When Na3Ca3AlSb4 (space group P63mc) is calculated with r2SCAN+rVV10, the gap slope with pressure is -65.8 meV/GPa, the calculated gap slope with log volume is 2.20 eV, the calculated least direct gap slope with log volume is 2.20 eV and the hydrostatic bulk modulus is 33.5 GPa.
We ran r2SCAN on La2SF4 (space group R-3m) and found that its gap slope with pressure is 48.1 meV/GPa, its calculated gap slope with log volume is -4.93 eV, its calculated least direct gap slope with log volume is -4.93 eV and its hydrostatic bulk modulus is 103 GPa.
When AlCrW2O8 (space group P2/c) is calculated with r2SCAN+U, the gap slope with pressure is -0.9 meV/GPa, the calculated gap slope with log volume is 0.20 eV, the calculated least direct gap slope with log volume is 0.20 eV, the log moment slope with log volume is 0.40 and the hydrostatic bulk modulus is 230 GPa.
We ran r2SCAN+rVV10 on Cd3ZnSe4 (space group P-43m) and found that its gap slope with pressure is 46.4 meV/GPa, its calculated gap slope with log volume is -2.65 eV, its calculated least direct gap slope with log volume is -2.65 eV and its hydrostatic bulk modulus is 57.1 GPa.